We ran BLYP on LaPtPdIn (P-6m2) and found that its D(E) averaged from about 0.4 eV below to about 0.4 eV above EF is 0.494 states/eV per atom.
We ran r²SCAN+D3(BJ)-ATM on Te substituting for S (site 6 of 7) in TiMo3S7Se (Pm) (1 in 28) and found that its ΔE_sub is 1.41 eV.
When V(Sn)⁰ (next to 3 Ge and 1 Si) in SnGe2Si5 (#156) (48-atom simulation cell) is calculated with LDA, the D(E) averaged from about 0.4 eV below to about 0.4 eV above EF is 0.152 states/eV per atom.
When MgZn3Mo4O16 (#5) is calculated with HLE17, the calculated VBM–CBM gap is 2.49 eV.